PBEsol run on beta′-MoO3 [P21/c] finished: formation energy = -1.98 eV atom⁻¹ [measured: MoO3 (molybdite, Pnma): formation enthalpy -745.2 kJ/mol (298 K)]
PBEsol run on Nb4Si4BiSb3 [No. 107] finished: formation energy = -0.46 eV atom⁻¹
PET-MAD-S 1.6 (machine-learned potential) run on Pb3TeSeBr2 [No. 2] finished: formation energy = -0.83 eV atom⁻¹
HSE06 run on Ba2BiNbO6 [C2/m] finished: formation energy = -2.50 eV atom⁻¹
r²SCAN+D3(BJ) run on In2Te5 [No. 12], isolated sheet, 1 layer finished: formation energy = -0.21 eV atom⁻¹
HSE06 run on CoNi3Cu2 [No. 99] (remark: doubtful: it includes the strain energy of another functional's geometry) finished: formation energy = 0.04 eV atom⁻¹
PBEsol run on Cu2InSeS2 [No. 9] finished: formation energy = -0.40 eV atom⁻¹
PBEsol run on Nb5Ru3 [Cmmm] finished: formation energy = -0.23 eV atom⁻¹
r²SCAN+SOC run on Ti5NbAl2C4 [No. 164] finished: formation energy = -0.89 eV atom⁻¹
PBEsol run on CaLaPdAu [No. 216] finished: formation energy = -0.73 eV atom⁻¹
r²SCAN run on TaPt [P4/nmm] finished: formation energy = -0.68 eV atom⁻¹
PBEsol run on ZnPbF6 [R-3] finished: formation energy = -2.05 eV atom⁻¹
PBEsol+D3 run on MgZnIn2Si2N6 [P1] (remark: doubtful: it includes the strain energy of another functional's geometry) finished: formation energy = -0.76 eV atom⁻¹
PBEsol run on Ti4MoIr5 [P4/mmm] finished: formation energy = -0.71 eV atom⁻¹
r²SCAN+rVV10 run on TaCoTe5 [No. 63] finished: formation energy = -0.25 eV atom⁻¹
r²SCAN+rVV10 run on In4NP2As [No. 8] finished: formation energy = -0.19 eV atom⁻¹